First-principles data

DFT (r2SCAN) run on rhombohedral HgCd7S7Se (R3m), +1% uniaxial strain parallel to [0001] finished: mean transverse strain = -0.317 %
DFT (r2SCAN) run on hexagonal RbGeBi (P63mc) finished: shear modulus (Hill average) = 15.00 GPa, Young's modulus (Hill average) = 37.50 GPa, elastic constant C11 = 49.42 GPa, elastic constant C12 = 18.48 GPa, elastic constant C13 = 12.88 GPa, elastic constant C33 = 40.29 GPa
hybrid DFT (HSE06) run on tetragonal In2V3Ta3 (I4mm) finished: volume = 17 Å³ per atom
r2SCAN+rVV10 run on rock-salt InP (Fm-3m) finished: energy of formation = -0.1 eV per atom [expt.: InP (F-43m): formation enthalpy -88.7 kJ/mol (298 K)]
DFT (r2SCAN) run on Sn2Cd3SeTe4 (Cm) finished: mean distance from the Sn site to its first shell of neighbours = 3.143 Å
MACE-MPA-0 (machine-learned potential) run on tetragonal PtZrO4 (I41md) finished: shear modulus (Hill average) = 58.48 GPa, Young's modulus (Hill average) = 159.2 GPa, elastic constant C11 = 343.5 GPa, elastic constant C12 = 45.34 GPa, elastic constant C13 = 160.7 GPa, elastic constant C33 = 320.9 GPa
BEEF-vdW run on tetragonal Fe3Ta2Zr (P4/mmm), magnetic ordering: ferromagnetic finished: density of states within about 0.4 eV of the Fermi level = 0.793 states/eV per atom, spin polarisation near the Fermi level = 49.26 %, largest spin moment on one atom = 1.034 μB
DD-RSH-CAM run on Na2ZnSnSe4 (I-42m), at 2 GPa finished: theoretical smallest direct gap = 2.981 eV
DD-RSH-CAM run on Cs4Rb4ZnHgBi4 (C2/m), at 1.5 GPa finished: theoretical band gap = 1.5 eV
r2SCAN+rVV10 run on monoclinic C7H3F2As (P21/m) finished: mean electron mass = 3.02 electron masses
MACE-MPA-0 (machine-learned potential) run on orthorhombic NiCo5Ti6 (Immm) (remark: without LO-TO splitting) finished: top optical phonon = 293 cm⁻¹
PBE0-1/3 run on Mg2HgZnSe3S (Cm) finished: theoretical smallest direct gap = 3.397 eV
DFT (r2SCAN) run on monoclinic MnAl2Mg2S6 (C2/m) finished: lattice constant a = 6.132 Å, lattice constant b = 10.81 Å, lattice constant c = 6.281 Å, density = 2.956 g/cm³, mean distance to the nearest neighbour = 2.435 Å, β of the conventional cell = 109.2 °
DFT (LDA) run on tetragonal VRu2O6 (P-421m) (remark: doubtful: it includes the strain energy of another functional's geometry) finished: energy relative to the P42/mnm order = -28.11 meV/atom
PET-MAD-S 1.6 (machine-learned potential) run on tetragonal Pd3Sc2Y (P4/mmm), +0.8% (001) biaxial strain finished: volume = 19 Å³ per atom
DFT (r2SCAN) run on Y5LiIn4 (P4/mmm), +2.4% uniaxial strain along [100] finished: volume = 26 Å³ per atom
DFT-PBEsol run on TiMnRuAl (F-43m), spins up-up-down-down finished: theoretical band gap = 0.0 eV
PET-OMat-S (machine-learned potential) run on orthorhombic Pt5FeCr6 (Immm) finished: bulk modulus = 208 GPa
optB86b-vdW run on monoclinic AlGa3Au2Ca2 (Cm), external pressure of 4 GPa finished: density of states within about 0.2 eV of the Fermi level = 0.299 states/eV per atom
DFT-PBEsol run on orthorhombic PtMg2Sr (Cmcm) (remark: doubtful: the k-mesh, or the interpolation on it, may be too coarse) finished: density of states within about 0.2 eV of the Fermi level = 0.566 states/eV per atom
GLLB-SC run on orthorhombic Al3N2As (Cmc21), under biaxial strain of +2.25% in the (001) plane, other dimensions fixed finished: theoretical smallest direct gap = 3.668 eV
PET-OMAD-S (machine-learned potential) run on trigonal Ge7Si2C3 (P3m1) finished: bulk modulus = 100 GPa
DFT (LDA) run on rhombohedral Pb4Mg3S3Se4 (R3m) finished: theoretical smallest direct gap = 0.849 eV
hybrid DFT (HSE06) run on tetragonal Ga2AuRh4Fe (P4/mmm), under biaxial strain of +3% in the (001) plane, other dimensions fixed finished: theoretical band gap = 0.0 eV
DFT-PBEsol run on Ba2TiPbO6 (P4/mmm) finished: energy of formation = -2.5 eV per atom
EAM (force field) run on orthorhombic Pt2Ni3Fe4 (Imm2) finished: volume = 12 Å³ per atom
DFT-PBEsol run on orthorhombic Na3SbTe4 (Cmmm) finished: volume = 30 Å³ per atom
DFT (r2SCAN) run on orthorhombic Sn2CoCu4Ag (Pmm2) (remark: doubtful: the cells may be in different spin or electronic states, so their differences needn't come from the stated change) finished: volume = 15 Å³ per atom
DFT-PBEsol run on Pb2GeO4 (I4/mmm), on the lattice of Ca2GeO4 finished: theoretical smallest direct gap = 2.233 eV
PBEsol+SOC run on trigonal Al4AuCo3 (P3m1) finished: density of states within about 0.2 eV of the Fermi level = 0.826 states/eV per atom, largest spin moment on one atom = 1.406 μB, largest orbital moment on one atom, in size = 0.084 μB
MACE-MPA-0 (machine-learned potential) run on In5SnBi2AsTe (P1) (remark: without LO-TO splitting) finished: top optical phonon = 188 cm⁻¹
DFT (r2SCAN) run on W3MoSi8 (Cmmm) finished: volume = 13 Å³ per atom